Computed values

Calculations on Bi1 H1 K1 Tl1 (P3m1, no. 156) with PBEsol yield a stiffness matrix element C44 of 10.10 GPa, a Poisson's ratio (Voigt–Reuss–Hill average) of 0.261, a longitudinal wave velocity of the polycrystalline aggregate of 2.195 km s⁻¹, a vt (polycrystal) of 1.248 km s⁻¹ and a ΘD (elastic) of 134.6 K.

Calculations on Ba2 O6 Ta1 Ti1 (P4/mmm, no. 123) with MACE-MPA-0 (machine-learned potential) yield a stiffness matrix element C44 of 88.73 GPa, a Poisson's ratio (Voigt–Reuss–Hill average) of 0.251, a longitudinal wave velocity of the polycrystalline aggregate of 6.017 km s⁻¹, a vt (polycrystal) of 3.468 km s⁻¹ and a ΘD (elastic) of 477.8 K.